Q: What does r²SCAN give for In15PtIr32B32 (C2/m)?
A: The magnetization M is 0.00 μB per atom.

Task: estimate the r2SCAN+rVV10 result for a (110)-oriented surface of Al2SrTe4 (P4/nbm).
Answer: surface energy 0.45 J/m2

Task: estimate the r²SCAN result for a (110)-oriented surface of Ni4Ta3 (I4/mmm) (spin polarization neglected).
Answer: work function φ 4.75 eV

Q: What does HSE06 give for Ga27As26N (F-43m)?
A: The crystallographic density D_x is 5.28 g cm⁻³ and the energy above the convex hull of competing phases is 35 meV/atom.

Task: estimate the r²SCAN result for HfLi2O3 (Cmmm).
Answer: magnetization M 0.00 μB per atom

Task: estimate the r2SCAN+rVV10 result for a (010)-oriented surface of Mn2BaO4 (P21/m).
Answer: surface energy 0.55 J/m2

Task: estimate the r2SCAN+rVV10 result for CdAs4 (P41212) (elements: metals).
Answer: minimum anti-site pair energy 1.86 eV

Task: estimate the r2SCANh result for LuBi7Ge6O24 (R3).
Answer: magnetization M 0.00 μB per atom

Q: What does r2SCAN+rVV10 give for normal spinel In2MgS4?
A: The bulk modulus K is 75 GPa.

Q: What does r2SCAN+rVV10 give for chalcopyrite BeSiAs2?
A: The calculated min. direct gap is 1.27 eV.

Task: estimate the r²SCAN result for interstitial Mn in NiGe64 (R-3m).
Answer: E_b of one added Mn atom -1.92 eV, partial atomic volume of a single added Mn atom 16.9 Å³ and ΔM_tot of the cell on adding one Mn atom 4 μ_B

Task: estimate the r2SCAN+rVV10 result for Sr2H3I (P-3m1).
Answer: weighted surface energy of the Wulff shape 0.51 J/m2, largest {hkl} Wulff area fraction 64 %, degree of flatness of the equilibrium particle shape 1, elongation of the equilibrium morphology 1.07, sphericity (Wulff construction) 0.906 and formation energy of a 5 nm nanoparticle -0.959 eV atom⁻¹